DFT results

| crystal | space group | system | method | remark | result |
|---|---|---|---|---|---|
| 1,3-dimethylimidazol-2-ylidene adsorbed on hydroxylated anatase TiO2(001), with 4.7 terminal OH per nm² | - | molecularly adsorbed at 0.78 per nm² | ωB97M-V//r2SCAN+rVV10 | not checked against measurements; the real surface's reconstruction is left out; at best metastable, as a reacted form is lower in r2SCAN+rVV10 | adsorption energy (negative if bound) -1.57 eV |
| gaseous SnCl4(SMe2) | - | name: tetrachloro(dimethyl sulfide)tin | B2GP-PLYP-D3(BJ)//ωB97X-D3(BJ) | not checked against measurements | VIE 10.00 eV; adiabatic ionization energy (cation is a weakly bound complex of fragments) 8.68 eV; vertical electron affinity 1.17 eV; adiabatic electron affinity EA_ad 2.28 eV; vertical detachment energy of the anion 3.23 eV |
| amorphous InGaZnO4 | - | H atom (of a hydroxyl; nearest O at 0.970 and 2.23 Å; its O has Zn at 2.00 Å (which has 4 O), In at 2.17 Å (5 O)) at interstitial H (charge +1; as a hydroxyl; nearest metals Zn at 2.4 Å, Ga at 2.5 Å, In at 2.8 Å, In at 2.9 Å and Zn at 2.9 Å) | r²SCAN | such values missed their lab check, which had only other elements; a learned potential made the glass; includes a lasting rearrangement of the glass | NQCC C_Q for ²H 0.285 MHz; quadrupolar asymmetry parameter ηQ 0.02 |
| low quartz (silicon(IV) oxide) | - | defect pair of Si-site Sn and interstitial O, charge 0, C1 symmetry, local vibrational mode: the only one, in a phonon gap | HSE06 at r2SCAN's lattice | its lab check passed, but had no case like this | harmonic frequency ω 1006 cm^-1 |
| bare Rh(111) slab | - | N atom (bonded to H and 2 Si) of intact adsorbed SiMe3(NHSiMe3), θ = 1.01 nm⁻² | PBEsol ΔSCF on r2SCAN+rVV10 geometries | its lab check passed, but had no case like this; at best metastable, as a reacted form is lower | N 1s core-level binding energy relative to EF (calibrated against one experimental peak) 397.20 eV |
| single W-for-Co substitution in the surface plane of CoSi2(110) with mixed Co/Si termination | - | - | r2SCAN+rVV10 on rescaled rev-vdW-DF2 geometries | the same calculation in rev-vdW-DF2 missed its lab check on pure metals; reference state: metastable, as the impurity lies lower away from the site | segregation energy relative to the equivalent site 3.8 Å below the surface (negative if this site is favored) -0.84 eV |
| MoF6 + AlH(CH3)2 → MoHF5 + Al(CH3)2F (gas-phase ligand exchange) | - | - | CCSD(T)//ωB97X-D3(BJ) | not checked against measurements; its basis overbinds saddles with such heavy atoms, so the barrier is probably too low | enthalpy of the singlet transition state for step 1 of 2 relative to the separated reactants at 298 K -5.8 kJ/mol |
| amorphous SiO2 with one OH group to six Si (modelled as Si36O75H6) | - | reaction Si-OH + H2O → Si-OH + H2O of one molecule with one Si-OH bond, at one 1.62 Å bond picked for a low product, with the attacked Si bonded to 4 O, and the leaving O to 1 H and 1 Si at an angle of 116° to the bond | PBE0-D3(BJ) on r2SCAN+rVV10 geometries | not checked against measurements; the glass is a bond-switching model | initial-state energy (molecule next to the bond) referenced to the free gas and the bare glass 0.03 eV |
| a-In–Ga–Zn–O with cation ratio In:Ga:Zn = 2:2:1 | - | O atom (bonded to 2 In and 1 Ga at 1.83 to 2.14 Å), melt-quench model no. 5, without defects | r2SCAN with semicore states | such values missed their lab check; a learned potential made the glass; the sign means little, as η is near 1 | ¹⁷O QCC (C_Q) 5.25 MHz |
| Pca2_1 Hf0.5Zr0.5O2(111) ferroelectric capacitor with Pd(111) electrodes under short-circuit boundary conditions | - | film thickness 6 cation planes, chemically ordered alloy, face-centered cubic palladium strained in-plane to match the film, atomically sharp interfaces, single-domain state, P measured from cubic fluorite | RPBE on r2SCAN+rVV10 geometries | the same calculation in r2SCAN+rVV10 missed its lab check; includes any change in the interface's bonding | change in electron Schottky barrier height on polarization reversal (P away from minus toward the electrode) 0.16 eV |
| gaseous AlF | - | name: aluminium monofluoride | B2GP-PLYP-D3(BJ)//ωB97X-D3(BJ) | - | VIE 9.63 eV; adiabatic ionisation energy 9.57 eV |
| one He atom on unsupported monolayer graphene containing a six-atom ring vacancy with substitutional O at its 6 edge sites | - | at the top of the permeation barrier | r2SCAN+rVV10 | - | distance to the membrane center plane 0.02 Å; in-plane distance from the defect centre 0.00 Å; q_Bader(He) -0.01 e; distance from the guest He to the nearest O atom in the sheet 2.82 Å; pore expansion (mean in-plane displacement of the nearest atoms away from the guest) 0.00 Å; maximal single-atom displacement in the host sheet 0.00 Å |
| one Cs atom on unsupported monolayer h-BN with one missing B atom | - | - | HSE06+rVV10 on r2SCAN+rVV10 geometries | not checked against measurements | penetration barrier through the sheet from the landing site 8.25 eV |
| SiH2SiH2 adsorbed on Si-terminated t-MoSi2(112) | - | - | RPBE//rev-vdW-DF2 | the same calculation in rev-vdW-DF2 missed its lab check; some starts fell apart, so it may be short-lived | reaction energy of formation from gaseous SiH4 and gaseous H2 -0.58 eV |
| Cl2 adsorbate on the (010) face of fluorinated β-Ga2O3, 2.9 terminal F/nm² and 8.7 bridging F/nm² | - | molecularly adsorbed at 0.73 per nm² | r2SCAN+rVV10 | the surface is metastable, as it has a lower form | adsorbate net charge from Bader analysis 0.06 e; vacuum level shift upon adsorption -0.39 eV |
| LiLaSn2 | Cmcm | r2SCAN-relaxed structure, c < a < b | LAK | - | areal ballistic conductance for transport normal to the (111) plane 0.255 ×10¹⁵ S/m² |